DFT (r2SCAN) run on orthorhombic Sr-La-In compound Sr₂LaIn₃ (space group Cmmm) finished: CIE 1976 lightness = 83, redness (a*) = 1, colour coordinate b* = 2, C*ab = 2